DFT results

crystal	space group	system	theory	wavenumber below which modes carry 50% of the heat in a polycrystal with 100 nm grains [cm⁻¹]	wavenumber below which modes carry 90% of the heat in a polycrystal with 100 nm grains [cm⁻¹]
tetragonal NiCoRhO₄	P4₁22, No. 91	at 300 K	r²SCAN+U	89	200